AgCl(100), reaction Ag(HCOO)* → Ag vacancy + Ag(HCOO)(g) at a top Ag atom (originally bonded to 4 Cl), 1.81 nm² cell by ωB97M-V//r2SCAN+rVV10 (remark: not checked against measurements; the whole slab distorted, so it may not be the real surface) → desorption energy of the etching product 2.76 eV
Mo2C (space group Pbcn), solute K atoms, rich limits set by the pure elements or spontaneous vacancies, ignoring other compounds by RPBE on r2SCAN geometries (remark: the same calculation in r2SCAN missed its lab check) → equilibrium Ea for Mo-vacancy-assisted diffusion from the ground-state site, Mo-rich 4.54 eV, activation energy for Mo-vacancy-mediated diffusion at equilibrium under C-rich conditions, referenced to the most stable site 4.26 eV
Ca interstitial in hydrogenated amorphous silicon carbonitride (a-SiCN:H, 21 at.% H), charge 0, mean over cells' lowest sites by r2SCAN+rVV10 on r2SCAN geometries (remark: not checked against measurements; the glass is a bond-switching model; the guest binds to a flaw of the glass in some cells; the glass settled further in some cells) → heat of solution relative to bulk Ca -3.61 eV, solution energy relative to an isolated Ca atom -5.84 eV
bare Rh(100) following fluorine adsorption, 13.9 × 10¹⁴ cm⁻² F added, reaction HF(g) → F(surface) + 1/2 H2(g), 1.15 nm² cell by r2SCAN+rVV10 (remark: this method missed its lab check; its electronic state is in doubt) → avg. reaction energy, zero to current coverage 0.02 eV